DFT results

When (111) cleavage with Pd replacing Rh atoms at the fracture plane in metallic rhodium (space group #225) (Pd areal density 4.0 nm⁻², i.e. 1 per 4 in-plane primitive cells, uncharged cell, interlayer spacing 2.19 Å at the cut) is calculated with r²SCAN+rVV10 on r²SCAN geometries (remark: the same calculation in r2SCAN missed its lab check; r2SCAN probably overstates the clean faces' magnetism), the change in relaxed work of separation per Pd atom (bulk-to-surface segregation energy, negative if embrittling) is -0.47 eV and the relaxed (W_sep − W_sep,pure)/W_sep,pure is -5.7 %.